{"compound": "CaPbF4 (calcium lead fluoride)", "space_group": "Fd-3m, no. 227", "method": "an optimally tuned hybrid (PBE-based, with a spin-orbit correction)", "theoretical Eg,dir − Eg,fund (OT hybrid functional) [eV]": 0.02}
{"compound": "ordered Hg0.5Zn0.5S", "space_group": "Pmc2_1, no. 26", "method": "an optimally tuned hybrid (PBE-based, with a spin-orbit correction)", "theoretical Eg,dir − Eg,fund (OT hybrid functional) [eV]": 0.00}
{"compound": "AuScS2", "space_group": "R-3m", "method": "an optimally tuned hybrid (PBE-based, with a spin-orbit correction)", "theoretical Eg,dir − Eg,fund (OT hybrid functional) [eV]": 1.03}
{"compound": "RbHgCrO4 (rubidium mercury chromium oxide)", "space_group": "C2/m, no. 12", "method": "an optimally tuned hybrid (PBE-based, with a spin-orbit correction)", "theoretical Eg,dir − Eg,fund (OT hybrid functional) [eV]": 0.04}
{"compound": "RbKTeSe2", "space_group": "Cm, no. 8", "method": "an optimally tuned hybrid (PBE-based, with a spin-orbit correction)", "theoretical Eg,dir − Eg,fund (OT hybrid functional) [eV]": 0.02}